Calculated properties

Calculations on KNp2Cl8 (P-1) with r2SCAN+rVV10 yield a nearest neighbours (Np–Cl) of 2.73 Å and a nearest neighbours (K–Cl) of 3.18 Å.
With r2SCAN+SOC, we obtain for Ba3AgSbO6 (R-3c) a valence spin splitting of 0.00 meV, a valence spin splitting coefficient α of 0.00 eV Å, a conduction spin splitting of 0.00 meV and a conduction spin splitting coefficient α of 0.00 eV Å.
With r²SCAN, we obtain for LaCuAl5 (P4/mmm) a colour CIELAB (L*) of 84, a colour CIELAB (a*) of -3, a colour CIELAB (b*) of 0.00 and a colour CIELAB (C*) of 3.
With r²SCAN, we obtain for ScRhSn (P-62m) a computed band gap of 0.00 eV.